Computed values

| Formula | Space group | Case | Method | Remark | Surface energy [J/m^2] |
|---|---|---|---|---|---|
| triclinic Al11O15N | P1 | (001) slab | r²SCAN+rVV10 | - | 1.83 |
| triclinic Na4WO5 | P-1 | (01-2) slab | r2SCAN | - | 0.71 |
| triclinic CuGa7Si8O28 | P1 | (001) slab | r2SCAN | may be polar | 1.30 |
| tetragonal Bi31MnO32Se16 | P4mm | (001) slab | r2SCAN | - | 0.50 |
| C14 HfAl2 | P63/mmc | (11-23) surface | r2SCAN | - | 1.92 |
| triclinic Ag2CdGeTeSe3 | P1 | (100) slab | r²SCAN+rVV10 | - | 0.40 |
| Fe3GaN | R-3m | (0001) surface | r2SCAN | - | 1.65 |
| orthorhombic Y2MoO5 | Pnma | (001) slab | r2SCAN | - | 1.20 |
| hexagonal Y5Pb3 | P63/mcm | (10-10) slab | r2SCAN | - | 1.07 |
| FeSi2 | P4/mmm | (101) surface | r2SCAN | - | 1.67 |
| tetragonal Sr2RuNbO6 | I4/m | (121) slab | r2SCAN | - | 1.41 |
| orthorhombic Ba3Pt4Sb4 | Immm | (013) slab | r²SCAN+rVV10 | - | 0.85 |
| tetragonal Zr2Ru5SiB2 | P4/mbm | (100) slab | r2SCAN | - | 2.77 |
| cubic Y7HfPd8Bi8 | F-43m | (100) slab | r2SCAN | - | 1.02 |
| tetragonal AgAlSnSe4 | I-4 | (211) slab | r²SCAN+rVV10 | - | 0.59 |
| orthorhombic LaHo2Si4 | Immm | (110) slab | r2SCAN | - | 1.11 |
| rhombohedral Fe2Co2Ge | R-3m | (10-17) slab | r2SCAN | - | 2.19 |
| Pd7Ge | Fm-3m | (331) surface | r2SCAN | - | 1.56 |
| Pd2AuBi | Fm-3m | (331) surface | RPBE | - | 0.60 |
| Nd2Fe4Ir13 | R3m | (10-11) surface | r2SCAN | - | 2.10 |
| Cu2HgSiSe2S2 | C2 | (100) surface | r2SCAN | may be polar | 0.70 |
| orthorhombic Dy3Ag6Sn5 | Immm | (031) slab | r²SCAN+rVV10 | - | 1.09 |
| trigonal Hf2TiC3 | P-3m1 | (10-12) slab | r2SCAN | - | 1.80 |
| rhombohedral Ba3Pt8Tl | R3m | (01-15) slab | PBEsol | - | 1.15 |
| orthorhombic CdZn7In8Al8O32 | Fmm2 | (001) slab | r2SCAN | - | 1.34 |
| Ti5Si3 | P63/mcm | (10-11) surface | r2SCAN | - | 2.36 |
| A15 Ta3Au | - | (310) slab | r²SCAN+rVV10 | - | 2.94 |
| CdTi3N2 | P63/mmc | (10-12) surface | LDA | - | 2.14 |
| hexagonal KZnP | P63/mmc | (11-24) slab | r2SCAN | - | 0.52 |
| tetragonal Ba5Hf4S13 | I4/mmm | (001) slab | r²SCAN+rVV10 | - | 0.45 |
| hexagonal HfZr3 | P6/mmm | (21-30) slab | r2SCAN | - | 2.05 |
| monoclinic Ca3Mg7Pt4 | C2/m | (20-1) slab | r2SCAN | - | 0.93 |